An As-on-Se substitution (site 2 of 2) in Pb7S4Se3 (space group C2/m, #12) (1 in every 9 substituted) was studied in hybrid DFT (HSE06), where its calculated energy of the lowest unoccupied state relative to the highest occupied state equals 0.000 eV.
Ba3CaSe4 (space group Cmmm, #65) was studied in TASK, where its calculated maximum bandgap in the neighbourhood of the Fermi energy equals 3.328 eV and its calculated energy of the lowest unoccupied state relative to the highest occupied state equals 3.328 eV.
Within hybrid DFT (HSE06), the (11-20) Ca2Zn2SiGe surface (space group P-6m2, #187) (thickness t = 4.2 Å) (remark: doubtful: it includes the strain energy of another functional's geometry) is found to have a surface formation energy of 1.02 J m-2.
Sr3Zn2Sn4 (space group C2/m, #12) was studied in DFT-PBEsol, where its DOS near EF (about ±0.2 eV) equals 0.247 states/eV per atom, its Hill shear modulus equals 25.69 GPa, its E_Hill equals 64.44 GPa, its polycrystalline Poisson's ratio ν (Hill average) equals 0.254, its longitudinal acoustic velocity (polycrystalline average) equals 3.648 km s⁻¹ and its vt (polycrystal) equals 2.094 km s⁻¹.
A neutral vacant O site (next to 3 In and 1 Mg) in MgCdIn4O8 (space group R3m, #160) (pure-element reservoirs, 28-atom supercell) was studied in DFT (r2SCAN), where its E_f equals 4.77 eV.
Within hybrid DFT (HSE06), the (100) SrPdAgSi2 surface (space group I-4m2, #119) (thickness t = 6.5 Å) is found to have a DOS near EF (about ±0.2 eV) of 0.430 states/eV per atom.
Within hybrid DFT (HSE06), a neutral vacant Ti site (site 1 of 2) in Ti3InS6 (space group R-3, #148) (pure-element reservoirs, 40-atom supercell) (remark: doubtful: it includes the strain energy of another functional's geometry) is found to have an E_f of 4.51 eV.
Within PBEsol+DMFT, a Mn-on-Cr substitution in CrTaC2 (space group R-3m, #166) (doped with 14.3% manganese) is found to have a largest screened d-shell local moment in the paramagnetic phase of 1.635 μ_B and a max. d-shell μ_inst of 2.358 μ_B.